DFT results

crystal; symmetry; functional; result
InGa5; Cmmm; r2SCAN; "interband part of Im ε(ω) at a photon energy of 3 eV 5.0; interband part of Im ε(ω) at a photon energy of 5 eV 1.0"
Ca2MoO4F; C2/m; r2SCAN+U; b-axis electron effective mass 40 mₑ
MgHfPdPt; F-43m; r2SCAN; enthalpy of formation -0.92 eV per atom
MgSnF4; P-1; r2SCAN; "G-modulus 32.8 GPa; Young's modulus (Y) 76.2 GPa; transverse contraction ratio 0.16; mass per unit volume 4.54 g/cm^3; bulk modulus B 35.8 GPa; universal elastic anisotropy (A_U) 0.70"